* additional H atom adsorbed on the Al-terminated (110) surface of Al3Ti carrying 21.4 preadsorbed H per nm², 1.4 nm² cell: r2SCAN+rVV10//rev-vdW-DF2 (remark: the same calculation in rev-vdW-DF2 missed its lab check on clean surfaces; the surface itself rearranges) formation energy w.r.t. H2 gas 0.10 eV, coverage-induced change in adsorption energy from the clean surface (positive if weaker) 0.28 eV
* cyclo[C(CH2CH3)(SiI)CHCHCHCH] adsorbed on Ni/Si-terminated NiSi(010) (axes b < a < c): optB88-vdW//rev-vdW-DF2 (remark: the same calculation in rev-vdW-DF2 missed its lab check; some starts fell apart, so it may be short-lived) formation energy w.r.t. CH4(g) + SiH4(g) + HI(g) + H2(g) 3.78 eV
* Al(C2H5)Cp adsorbed on Al/Cu-terminated η2-CuAl(001) (axes b < c < a): RPBE//rev-vdW-DF2 (remark: the same calculation in rev-vdW-DF2 missed its lab check) formation energy, ΔE_form, using solid Al, CH4 gas and H2 gas as references 8.23 eV
* SiH3* on Mo3Si(110) (Si-terminated) with 4.4 Cl per nm² pre-adsorbed, 1.35 nm² cell: optB88-vdW//rev-vdW-DF2 (remark: the same calculation in rev-vdW-DF2 missed its lab check on clean surfaces) formation energy relative to SiH4(g) and H2(g) -1.18 eV, coverage-induced change in adsorption energy from the clean surface (positive if weaker) -0.20 eV
* interstitial H near the interface of SiO2 on Si(001) subjected to 1.5% biaxial tensile strain, 5.5 Å into the amorphous SiO2 from interface 1, bonded to 1 O at charge +1, bonded to 1 Si at charge -1, Fermi level at the VBM of Si, against H2 molecules: HSE06 (remark: one site in one model; its depth differs with its charge; not checked against measurements) ΔEf, charge state -1 2.51 eV
* AlClI on Al/Cu-terminated θ-CuAl2(101): r2SCAN+rVV10//rev-vdW-DF2 (remark: the same calculation in rev-vdW-DF2 missed its lab check) formation energy w.r.t. Al(s) + HCl(g) + HI(g) + H2(g) -3.25 eV
* Ga_As substitutional defect near the HfO2/GaAs(110) interface, 1.1 Å into the GaAs from interface 1, the upper (110) face of GaAs against HfO2, at a site bonded to 3 Ga + 1 Hf, Fermi level at the VBM of GaAs, against α-Ga and grey As: HSE06 (remark: one site in one model; not converged with the cell's size; a hybrid's energy for a metal is a doubtful reference; not checked against measurements) ΔEf, charge state -1 2.64 eV, ΔEf, charge state -2 3.68 eV
* V_N near the Si3N4/Al0.25Ga0.75N interface on the polar faces of Al0.25Ga0.75N, 1.4 Å into the Al0.25Ga0.75N from interface 1, the metal face, (0001), of Al0.25Ga0.75N against Si3N4, at a site bonded to 4 Ga, Fermi level at the VBM of Al0.25Ga0.75N, against N2 molecules: HISS (remark: one site in one model; not checked against measurements) ΔEf, charge state +3 -1.60 eV, ΔEf, charge state +2 -0.42 eV, ΔEf, charge state +1 0.57 eV, ΔEf, charge state 0 4.38 eV, ΔEf, charge state -1 8.40 eV
* N adatom on the Al-terminated (10-11) surface of Ni2Al3: r2SCAN+rVV10//rev-vdW-DF2 (remark: the same calculation in rev-vdW-DF2 missed its lab check) formation energy relative to NH3(g) and H2(g) -1.39 eV
* COOH on Mo(110) with 1.8 preadsorbed CH2CHCHCH2 per nm², 1.12 nm² cell: optB88-vdW//rev-vdW-DF2 (remark: the same calculation in rev-vdW-DF2 missed its lab check on clean surfaces; the layer has a lower arrangement that the search missed) ΔEf (vs. H2O(g), CH4(g), H2(g)) 0.39 eV, coverage-induced change in adsorption energy from the clean surface (positive if weaker) -0.12 eV
* AlH(CH3) adsorbed on Al-terminated RuAl(100) precovered with 14.9 Al per nm², 1.07 nm² cell: rev-vdW-DF2 (remark: this method missed its lab check on clean surfaces; the layer is metastable) E_form (ref. Al(s), CH4(g)) 0.21 eV, coverage-induced change in adsorption energy from the clean surface (positive if weaker) 0.01 eV
* H adsorbed on the Si-terminated (112) surface of tetragonal MoSi2 with 6.5 preadsorbed Br atoms per nm², 1.24 nm² cell: rev-vdW-DF2 (remark: this method missed its lab check on clean surfaces; the surface itself rearranges; the layer has a lower arrangement that the search missed) formation energy w.r.t. H2 gas -0.18 eV, coverage-induced change in adsorption energy from the clean surface (positive if weaker) 0.35 eV
* Cl_i in a-Ga-Zn-O (Ga:Zn = 1:1), at a site where it rests at charge -1 as a chloride ion, with Cl bonded to Zn at 2.39 Å, Zn at 2.41 Å, Fermi level at the conduction band minimum, against ½Cl2: HSE06 (relaxed in HSE06) (remark: a learned potential made the glass; not checked against measurements; one site in one model) ΔEf (charge -1) -1.71 eV
* interstitial O in amorphous In-Ga-Zn oxide (In:Ga:Zn = 2:1:2), at a site where it rests at charge 0 as a peroxide ion, with O bonded to Zn at 1.95 Å, In at 2.14 Å, and O bonded to In at 2.17 Å, In at 2.34 Å, Fermi level at the conduction band minimum, against ½O2: r²SCAN (remark: a learned potential made the glass; not checked against measurements, and a related check on crystals missed; a single hole may be bound too weakly; one site in one model) ΔEf (charge -1) 0.47 eV
* Ir(cod)Cp adsorbed on Ir(100), cod: 1,5-cyclooctadiene: rev-vdW-DF2 (remark: this method missed its lab check) formation energy (against Ir(cod)Cp(g)) -1.78 eV, formation energy, ΔE_form, using solid Ir, CH4 gas and H2 gas as references 12.56 eV
* F_O defect in a-In-Ga-O (In/Ga = 3/1), mean over 3 sites with 3 In + 1 Ga around the defect's anion, Fermi level at the conduction band minimum, against ½F2 and ½O2: HSE06 (remark: a learned potential made the glass; not checked against measurements; some sites trap no further electrons) ΔEf (charge +1) -1.13 eV